crystal  case  functional  remark  log10 of the desorption rate constant in s⁻¹ (200 °C)  log10 of the desorption rate constant in s⁻¹ (300 °C)  log10 of the desorption rate constant in s⁻¹ (400 °C)
H2O on Ru(10-11)  -  detailed balance with unit sticking on RPBE//rev-vdW-DF2  the same calculation in rev-vdW-DF2 missed its lab check on binding energies  12.8  13.1  13.3
SiH2Br2 on Mo(321)  -  detailed balance with unit sticking on r2SCAN+rVV10//rev-vdW-DF2  the same calculation in rev-vdW-DF2 missed its lab check on binding energies; some starts fell apart, so it may be short-lived  4.6  6.5  7.9
CH3OH* on ScSi(010) (Sc/Si termination, cell with c < a < b)  -  detailed balance with unit sticking on optB88-vdW//rev-vdW-DF2  the same calculation in rev-vdW-DF2 missed its lab check on binding energies; the program warned about an electronic state  5.9  7.6  8.7
adsorbed Si3H8 on Si-terminated tetragonal MoSi2(112)  -  detailed balance with unit sticking on r2SCAN+rVV10//rev-vdW-DF2  the same calculation in rev-vdW-DF2 missed its lab check on binding energies  11.4  12.2  12.7
AlCl2I adsorbed on the Al-terminated Al3Ta(110) surface  -  detailed balance with unit sticking on RPBE//rev-vdW-DF2  the same calculation in rev-vdW-DF2 missed its lab check on binding energies  2.3  4.9  6.6
SiBr3N(CH3)2 adsorbed on the Si-terminated TaSi2(10-12) surface  -  detailed balance with unit sticking on rev-vdW-DF2  this method missed its lab check on binding energies  10.6  11.9  12.8
WOCl2 on W(110)  -  detailed balance with unit sticking on rev-vdW-DF2  this method missed its lab check on binding energies; some starts fell apart, so it may be short-lived  -36.0  -26.5  -19.9
Al[N(CH3)2]3 adsorbate on CoAl(110) with mixed Al/Co termination  -  detailed balance with unit sticking on r2SCAN+rVV10//rev-vdW-DF2  the same calculation in rev-vdW-DF2 missed its lab check on binding energies; the slab's lower magnetic state isn't used  -8.7  -3.9  -0.6
AlH2(acac) adsorbed on Al/Sc-terminated Al3Sc(111)  acac: acetylacetonate  detailed balance with unit sticking on r2SCAN+rVV10//rev-vdW-DF2  the same calculation in rev-vdW-DF2 missed its lab check on binding energies  -0.4  3.1  5.5
atomic F adsorbed on Co/Si-terminated CoSi(100)  -  detailed balance with unit sticking on optB88-vdW//rev-vdW-DF2  the same calculation in rev-vdW-DF2 missed its lab check on binding energies  -38.4  -29.2  -22.7
AlCl adsorbate on the Al/Ni-terminated NiAl(110) facet  -  detailed balance with unit sticking on rev-vdW-DF2  this method missed its lab check on binding energies  -8.3  -4.1  -1.2
HI on Co(0001)  -  detailed balance with unit sticking on r2SCAN+rVV10//rev-vdW-DF2  the same calculation in rev-vdW-DF2 missed its lab check on binding energies  7.8  9.0  9.8
(CH3)2NNH2 adsorbed on Ir(111)  -  detailed balance with unit sticking on r2SCAN+rVV10//rev-vdW-DF2  the same calculation in rev-vdW-DF2 missed its lab check on binding energies  -4.1  -0.2  2.4
SiI3OC(CH3)(CHC(CH3)(O))(ads) on IrSi(011) with Si surface termination (axis convention b < a < c)  -  detailed balance with unit sticking on rev-vdW-DF2  this method missed its lab check on binding energies; a lower, chelated state may have been missed  -6.6  -2.0  1.2
SiF4 on Ru/Si-terminated RuSi(110) (CsCl prototype)  -  detailed balance with unit sticking on optB88-vdW//rev-vdW-DF2  the same calculation in rev-vdW-DF2 missed its lab check on binding energies  12.3  12.7  12.8
SiH3OCH(CH2N(CH3)2)(CH3) adsorbed on Ni/Si-terminated NiSi(010) (axes b < a < c)  -  detailed balance with unit sticking on optB88-vdW//rev-vdW-DF2  the same calculation in rev-vdW-DF2 missed its lab check on binding energies  3.7  6.5  8.4
HCOOH on Rh(211)  -  detailed balance with unit sticking on optB88-vdW//rev-vdW-DF2  the same calculation in rev-vdW-DF2 missed its lab check on binding energies  5.7  7.5  8.7